* N on O's site in amorphous InGaZnO4 of low density (5.24 g/cm³), at an O site originally bonded to Zn at 2.02 Å, Zn at 2.04 Å, In at 2.22 Å, In at 2.23 Å, Fermi level at the conduction band minimum, against ½N2 and ½O2: hybrid DFT (HSE06) (remark: a learned potential made the glass; not checked against measurements, and a related check on crystals missed; one site in one model) formation energy (charge -1) 3.56 eV
* α-cristobalite SiO₂(101) with single silanols (one OH per surface Si) at 4.9 per nm², reaction Mg-O-H* + Hf(NMe2)4 → Mg-O-Hf(NMe2)3* + HNMe2 (next cycle's ligand exchange; following O-H* + MgCp2 → O-Mg(C5H5)* + CpH and then O-Mg(C5H5)* + H2O → O-Mg(OH)* + CpH; the grafted Mg is bonded to two O and one OH of the surface), 1.63 nm² supercell: rev-vdW-DF2//r2SCAN+rVV10 (remark: r2SCAN+rVV10 missed its lab check on barriers; a barrierless path may exist; a lower path may exist; other bonds change too; the reference surface relaxed to a lower form) activation barrier (from the adsorbed state) 0.56 eV